DFT results

The initial uptake of MoCl5 after the inhibitor aniline (100 Pa; a layer with a one-molecule gap in each cell wherever it stays) on bare Mo(110) versus α-cristobalite SiO2(101) with 4.9 single silanols per nm² (precursor pressure of 10 Pa) was studied in transition-state theory on optB88-vdW//r2SCAN+rVV10 (no better than guessing on published processes) (remark: r2SCAN+rVV10 missed its lab check on sticking probabilities; first steps on ideal surfaces, not a film's selectivity; this approach missed its lab check on selectivity; uptake on Mo(110) may be too high; uptake on hydroxylated cristobalite may be too high), where its log10 of the uptake rate on Mo(110) over that on hydroxylated cristobalite (250 °C) equals 0.0, its log10 of the uptake rate on Mo(110) over that on hydroxylated cristobalite (400 °C) equals 0.0 and its log10 of the uptake rate on Mo(110) over that on hydroxylated cristobalite (550 °C) equals 0.1.